formula, symmetry, functional, remark, relative energy vs. the Pm-3m polymorph [meV per atom]
Ni3Si, I4/mmm, HSE06, doubtful: it includes the strain energy of another functional's geometry, 32.47
Mg3ZnO4, "P4/mmm, No. 123", PBEsol, -, 2.48
VZn3, Cmcm, HSEsol, doubtful: it includes the strain energy of another functional's geometry, 46.13
Pd3Au, "I4/mmm, No. 139", OFR2, -, 1.00